First-principles data

[r2SCAN+rVV10] tetragonal zinc thiogallate (100)/monoclinic bismuth vanadate (010) interface: ideal work of separation = 0.479 J m-2, shortest nearest-neighbor distance across the interface = 1.85 Å, interfacial dipole shift = 0.689 eV
[r2SCAN+rVV10 with HSE06 band edges] orthorhombic calcium sulfate (010) on tetragonal strontium peroxide (001): band offset VBM(CaSO4) − VBM(SrO2) = -2.21 eV, band offset CBM(CaSO4) − CBM(SrO2) = 1.31 eV
[r2SCAN+rVV10 with HSE06 band edges] palladium(001) coating on anatase-type titanium dioxide (001): Schottky barrier Φ_n = 0.646 eV [measured: Pd on TiO2: Schottky barrier for electrons 0.67 eV (initial value in air, before hydrogen exposure)]
[r2SCAN+rVV10 with HSE06 band edges] cubic gold(110) contact to cubic boron arsenide (110) (remark: this method failed a lab check: a barrier's change between two metals on one substrate): Schottky barrier Φ_n = 1.37 eV, Schottky barrier Φ_p = 0.380 eV